Calculated properties

Y₃InN(211) (Pm3̄m, cubic); DFT (r2SCAN); work function 2.9 eV
CuPdS2 (C2/m), (101) surface; DFT (r2SCAN); work function 5.7 eV
V₆CN₂(101̄0) (P3̄1m, trigonal); DFT (r2SCAN); work function 3.6 eV
SrIr₂B₂(111) (Fddd, orthorhombic); DFT (r2SCAN); work function 2.8 eV
Sc₅S₂(100) (C2/c, monoclinic); r2SCAN+rVV10; work function 3.4 eV
ZrRhP(001) (Pnma, orthorhombic); DFT (r2SCAN); work function 3.9 eV
Co₈Ir(100) (I4/mmm, tetragonal); DFT (r2SCAN); work function 4.5 eV
Lu₂Ir₃B₆(221) (Cmmm, orthorhombic); DFT (r2SCAN); work function 4.5 eV
ordered ThMg₁.₅Cd₀.₅(101̄3) (P6₃/mmc, hexagonal); r2SCAN+rVV10; work function 3.6 eV
purple gold (AuAl₂), (110) slab; DFT (r2SCAN); work function 4.6 eV
rock-salt HfN (Fm-3m), (100) surface; DFT (r2SCAN); work function 2.1 eV [experiment: HfN (Fm-3m): work function = 3.7 eV]
Pd2Si (P-62m), (10-10) surface; DFT (r2SCAN); work function 4.7 eV [experiment: Pd2Si (P-62m): work function = 5.1 eV (approximate mid-value of reported values)]
YPd(111) (Pm3̄m, cubic); DFT (r2SCAN); work function 3.1 eV
Ta2Ir (P42/mnm), (100) surface; DFT (r2SCAN); work function 4.7 eV
La₂Bi(001) (I4/mmm, tetragonal); DFT (r2SCAN); work function 2.3 eV
Ag₅Au₄Zn₂(101) (P2/m, monoclinic); DFT (r2SCAN); work function 4.6 eV
Fe₃GaN(022̄1) (R3̄m, rhombohedral); DFT (r2SCAN); work function 5.0 eV
Pt₂Bi₅(111̄) (C2/c, monoclinic); r2SCAN+rVV10; work function 4.2 eV
B2 RuGa(110); DFT (r2SCAN); work function 4.7 eV
Y₂ReC₂(011) (Pnma, orthorhombic); DFT (r2SCAN); work function 2.3 eV
Mn₂CoSn(010) (Imm2, orthorhombic); DFT (r2SCAN); work function 4.4 eV
beta-ZrSi(101) (Cmcm, orthorhombic); DFT (r2SCAN); work function 4.1 eV
TaCoSi(013) (Pnma, orthorhombic), spin polarisation off; DFT (r2SCAN); work function 4.5 eV
LaNi₂PtB(121) (Imma, orthorhombic), spin polarisation off; DFT (r2SCAN); work function 3.8 eV
Ca₃Au₂Bi₂(114) (Immm, orthorhombic); DFT (r2SCAN); work function 3.8 eV
ordered W₀.₇₅Mo₀.₂₅(211) (Fm3̄m, cubic); DFT (r2SCAN); work function 4.2 eV
orthorhombic Cu₃Ge(001); DFT (r2SCAN); work function 4.6 eV [experiment: Cu3Ge (ε1, orthorhombic, Pmmn): work function = 4.47 eV (film, epitaxial on c-plane sapphire, average, calibrated against HOPG, KPFM)]
Zr₃O(112̄0) (P6₃22, hexagonal); DFT (r2SCAN); work function 3.6 eV
Mg₃RhIn(100) (Cmcm, orthorhombic); DFT (r2SCAN); work function 4.0 eV
Tb₂AgSi₃(111) (Fmmm, orthorhombic); DFT (r2SCAN); work function 4.0 eV
NiAuBi₂(101̄0) (P3̄m1, trigonal), spin polarisation off; r2SCAN+rVV10; work function 4.3 eV
NdGaTe2 (Cmcm), (101) surface; r2SCAN+rVV10; work function 3.5 eV